DFT results

Compound & System & Theory & Remark & Result \\
\hline
extra H atom at an interstitial site near the amorphous ZrO$_{2}$/amorphous Al$_{2}$O$_{3}$ interface & 4.2 Å inside a-ZrO$_{2}$ from interface 2, coordinated by 1 O (q = +1) or 2 Zr (q = -2) & TASK & one site in one model; a metastable level in HSE06; the glass itself may hold the carrier; the H stays a proton, with its electrons on the stack's own atoms; the same calculation in HSE06 missed its lab check & transition level above valence band of amorphous ZrO2 (+1/0) 4.12 eV \\
V_O near the a-ZrO$_{2}$/a-SiO$_{2}$ interface & 1.4 Å deep in the a-SiO$_{2}$ layer measured from interface 2, bonded to 2 Si and 1 Zr & HSE06 & one site in one model; one charge is only metastable; not converged with the cell's size; this method missed its lab check & transition level above valence band of amorphous ZrO2 (0/-1) 5.17 eV; transition level below conduction band of amorphous ZrO2 (0/-1) -0.11 eV; transition level above valence band of amorphous SiO2 (0/-1) 5.64 eV; transition level below conduction band of amorphous SiO2 (0/-1) 1.83 eV \\